Calculated properties

According to r2SCAN+rVV10, RhFeLa2Te6 (space group Cmcm) has a net magnetic moment of 0.4 μB/atom. According to r2SCAN+rVV10, NiBiO2F (space group Cc) has a net magnetic moment of 0.0 μB/atom. At the r2SCAN+U level, RuTiLaO6 (space group P312) shows a formation energy of -2.7 eV/atom. According to r²SCAN, W3IrYO12 (space group R-3) has a net magnetic moment of 0.0 μB/atom. At the r²SCAN level, Zr3MoN5 (space group C2/m) shows a formation energy of -1.4 eV/atom. At the HSE level, HgMg6O8 (space group Fm-3m) shows a calculated least direct gap of 1.61 eV. According to r²SCAN, LiMgSc5V2N8 (space group R3m) has a bulk modulus of 189 GPa. At the r²SCAN level, the WTaFeMnSr2Ba2O12 (001) surface (space group Cc) (remark: may be polar) shows a surface energy of 1.0 J/m2. According to r2SCAN+rVV10, the Th2LaSb3Te (021) surface (space group Cc) (remark: may be polar) has a surface energy of 1.1 J/m2. According to r2SCAN+rVV10, Ga5As4P (space group C2221) has a formation energy of -0.5 eV/atom. According to r²SCAN, InPd2F7 (space group C2221) has a net magnetic moment of 0.0 μB/atom. At the r²SCAN level, CuPdMo2 (space group P21) shows a volume of 14 Å³/atom.